Computed values

LAK ΔSCF on r²SCAN geometries gives an In atom (with a share of the trapped electrons; neighbours O at 2.08, 2.08, 2.19 and 2.25 Å; nearest metal In at 2.88 Å; 1.7 Å from the defect) at an O vacancy (charge 0; the missing O was bonded to 4 In; nearest metals In at 1.7 Å, In at 2.2 Å, In at 2.3 Å, In at 2.6 Å and In at 3.8 Å) in amorphous In2O3 (remark: not checked against measurements; a learned potential made the glass; it may ionize in a larger cell; includes a lasting rearrangement of the glass) an In 3d binding energy relative to the average for indium in the defect-free film of -0.56 eV. LAK ΔSCF on r²SCAN geometries predicts that an In atom (with a share of the trapped electrons; neighbours O at 2.16, 2.24, 2.26 and 2.27 Å; nearest metal In at 2.87 Å; 1.71 Å from the defect) at an O vacancy with one H 2.6 Å away (charge -1; as H on metal; the missing O was bonded to 3 In; the metals nearest to the vacant site are In at 1.7 Å, In at 1.8 Å, In at 2.3 Å, In at 3.1 Å and Ga at 3.4 Å) in amorphous oxide with a metal composition of In:Ga:Zn = 2:1:1 (remark: not checked against measurements; a learned potential made the glass; it may ionize in a larger cell; metals trap two of the electrons, and in HSE06 such forms are almost never as stable as charge +1; without the cell's charged background, about 0.2 eV higher per unit of positive charge) has an In 3d binding energy relative to the average for indium in the defect-free film of -0.48 eV.